Simulation summary

Li2Ca(CO3)2 in R-3
functional: r²SCAN+rVV10
closest C–O contact distance: 1.29 Å
closest Li–O contact distance: 1.94 Å
closest Ca–O contact distance: 2.33 Å

ordered Ba$_{0.5}$Sr$_{0.5}$ZnGe in P$\bar{3}$m1
functional: r²SCAN
closest Zn–Ge contact distance: 2.53 Å
closest Sr–Zn contact distance: 3.36 Å
closest Ba–Ge contact distance: 3.52 Å

Ti$_{2}$VPtC in P4/mmm
functional: r²SCAN
closest V–C contact distance: 1.96 Å
closest Ti–C contact distance: 2.08 Å
closest Ti–Pt contact distance: 2.86 Å

C$_{13}$H$_{16}$N$_{2}$O$_{6}$S in P1
functional: r²SCAN+rVV10
closest C–N contact distance: 1.46 Å

C24H24N4O4Si in P-1
functional: r²SCAN+rVV10
closest H–C contact distance: 1.08 Å
closest C–O contact distance: 1.19 Å
closest N–C contact distance: 1.19 Å
closest Si–O contact distance: 1.76 Å

K$_{2}$Li$_{2}$ThTe$_{4}$ in C2/m
functional: r²SCAN+rVV10
closest Li–Te contact distance: 2.77 Å
closest Th–Te contact distance: 3.13 Å
closest K–Te contact distance: 3.56 Å

SrAgSn$_{2}$ in Cmcm
functional: r²SCAN
closest Ag–Sn contact distance: 2.69 Å
closest Sr–Ag contact distance: 3.55 Å

Ba3ZrP3 in Cmce
functional: r²SCAN+rVV10
closest Zr–P contact distance: 2.54 Å
closest Ba–P contact distance: 3.20 Å

Cr$_{2}$AsO$_{6}$ in P4$_{2}$/mnm
functional: r²SCAN+U
closest As–O contact distance: 1.83 Å
closest Cr–O contact distance: 1.93 Å

Ce$_{2}$N$_{2}$Te in I4/mmm
functional: r²SCAN
closest Ce–N contact distance: 2.28 Å
closest Ce–Te contact distance: 3.52 Å

K$_{2}$Pb$_{2}$TeS$_{2}$ in C2/m
functional: r²SCAN+rVV10
closest Pb–S contact distance: 2.65 Å
closest Pb–Te contact distance: 3.14 Å
shortest K–K distance: 3.37 Å

Tm$_{3}$Ni$_{6}$Si$_{2}$ in Im$\bar{3}$m
functional: r²SCAN
closest Ni–Si contact distance: 2.37 Å
closest Tm–Ni contact distance: 2.76 Å

Ba$_{5}$Zn$_{5}$Ga$_{2}$ in C2/m
functional: r²SCAN
closest Zn–Ga contact distance: 2.50 Å
closest Ba–Zn contact distance: 3.40 Å
closest Ba–Ga contact distance: 3.42 Å

Tl$_{3}$CuTe$_{2}$Se$_{6}$ in C2/m
functional: r²SCAN+rVV10
closest Cu–Se contact distance: 2.66 Å
closest Te–Se contact distance: 2.82 Å
closest Tl–Se contact distance: 3.15 Å

Sc2ZrAl5 in I4/mmm
functional: r²SCAN
closest Sc–Al contact distance: 2.87 Å
closest Zr–Al contact distance: 2.90 Å

Li$_{3}$Tl$_{3}$CdCl$_{8}$ in R$\bar{3}$m
functional: r²SCAN+rVV10
closest Li–Cl contact distance: 2.59 Å
closest Cd–Cl contact distance: 2.64 Å
closest Tl–Cl contact distance: 3.15 Å

Fr$_{3}$IF$_{2}$ in Immm
functional: r²SCAN+rVV10
closest Fr–F contact distance: 2.90 Å
closest Fr–I contact distance: 3.97 Å

NiMnV$_{4}$O$_{12}$ in C2
functional: r²SCAN+U
closest V–O contact distance: 1.64 Å
closest Ni–O contact distance: 2.03 Å
closest Mn–O contact distance: 2.07 Å

FeNi$_{6}$Au in P4/mmm
functional: r²SCAN
closest Fe–Ni contact distance: 2.46 Å
shortest Ni–Ni distance: 2.46 Å
closest Ni–Au contact distance: 2.54 Å

Ca$_{2}$NpMoO$_{6}$ in P2$_{1}$/c
functional: r²SCAN+U
closest Mo–O contact distance: 2.12 Å
closest Np–O contact distance: 2.14 Å
closest Ca–O contact distance: 2.32 Å

TiCo$_{4}$Al$_{3}$ in I4/mmm
functional: r²SCAN
closest Co–Al contact distance: 2.47 Å
closest Ti–Co contact distance: 2.50 Å

Li$_{6}$OsN$_{4}$ in P4$_{2}$/nmc
functional: r²SCAN
closest Os–N contact distance: 1.88 Å
closest Li–N contact distance: 1.98 Å

HfZrPt in Fmmm
functional: r²SCAN
shortest Pt–Pt distance: 2.73 Å
closest Hf–Pt contact distance: 2.79 Å
closest Zr–Pt contact distance: 2.91 Å

ZrFe6Al6 in Immm
functional: r²SCAN
shortest Fe–Fe distance: 2.46 Å
closest Fe–Al contact distance: 2.51 Å
closest Zr–Al contact distance: 2.85 Å